Computed values

compound & case & theory & remark & log10 of the rate of crossing the barrier in s⁻¹ (from the gas at 1 Torr, per free site, 150 °C) & log10 of the rate of crossing the barrier in s⁻¹ (from the gas at 1 Torr, per free site, 250 °C) & log10 of the rate of crossing the barrier in s⁻¹ (from the gas at 1 Torr, per free site, 350 °C) & log10 of the rate constant of crossing the barrier in s⁻¹ (from the adsorbed state, 150 °C) & log10 of the rate constant of crossing the barrier in s⁻¹ (from the adsorbed state, 250 °C) & log10 of the rate constant of crossing the barrier in s⁻¹ (from the adsorbed state, 350 °C) \\
\hline
amorphous SiO2 with 4.1 F per nm² & ligand transfer F* + SiCl3(CH3) → Cl* + SiFCl2(CH3), which hands Cl to a top Si atom (originally bonded to 3 O and 1 F), 1.45 nm² cell & transition-state theory on ωB97M-V//r2SCAN+rVV10 with a CCSD(T) cluster correction & r2SCAN+rVV10 missed its lab check on barriers; one patch of a glass that a learned potential made; the surface is metastable, as it has a lower form & -20.0 & -16.1 & -13.5 & -14.3 & -9.3 & -6.0 \\